Calculated properties

[r2SCAN] MgZn2O3 (R3m): electron DOS mass = 0.26 m_e, valence-band DOS effective mass = 4.82 m_e, εs = 7.8
[DD-r²SCANH with spin-orbit coupling] zinc-blende GaP: computed VBM–CBM gap = 2.33 eV [experiment: band gap = 2.3 eV (zinc-blende, indirect)]
[r2SCAN] zinc-blende ZnSe (F-43m): CBM effective mass = 0.13 m_e [experiment: electron mass = 0.16 m_e (zone-centre band edge, estimated for 0 K)]
[PBEsol] rhombohedral CsGeBr3 (R3m): lattice constant of the cubic crystal in PBEsol = 5.471 Å, lowest polar frequency in PBEsol = -63 cm⁻¹, negative if imaginary, depth of the deepest polar well in PBEsol = 11 meV per formula unit, polarisation at the well's bottom in PBEsol = 16.0 μC/cm², polar mode's effective charge in PBEsol = 7.94 e
[PBEsol] wurtzite ZnO (P63mc): energy of the magnesium compound's zinc blende above its rock salt in PBEsol = 303 meV per formula unit, energy of the host's rock salt above its zinc blende in PBEsol = 210 meV per formula unit
[r2SCAN] Eu2 H6 Mg1 (P-3m1): cell volume per atom = 11.3 A^3/atom
[PBEsol with each end's own U, and no V] triphylite (LiFePO4), element: Li: mean voltage for removing all the Li, by PBEsol+U = 3.78 V
[PBEsol] perovskite RbPdF3: bandwidth W of the frontier d manifold = 3.48 eV, largest hopping integral in the frontier d bands = 0.471 eV, spread in frontier d-orbital energies εd = 1.29 eV, Hubbard parameter U of the frontier d bands in the constrained random-phase approximation = 6.0 eV, intra-atomic exchange parameter J_cRPA for the frontier d states = 0.40 eV, U/W for the frontier d manifold in the constrained random-phase approximation = 1.73
[r2SCAN] β-Ga2O3 (C2/m): calculated density = 5.93 g/cc, ΔE vs. competing phases = -343 meV/atom, E_coh = 4.93 eV per atom [experiment: density = 5.88 g/cm³ (β, X-ray density), cohesive energy = 4.9031 eV per atom (β, monoclinic, 0 K)]
[r2SCAN] Mg3 O4 Zn1 (Pm-3m): computed VBM–CBM gap = 3.05 eV
[PBE with spin-orbit coupling, by independent particles and with the shift to r²SCAN's gap, at long wavelengths] Ga4As3P (P-43m), gap: own, wavelength: 589, thickness: 500: long-wavelength refractive index (IPA + SOC) = 3.41, independent-particle birefringence in the long-wavelength limit including SOC = 0.000
[an eight-band model] zinc-blende GaSb, field: 1.5: computed energy gap of the crystal forming the junction = 0.30 eV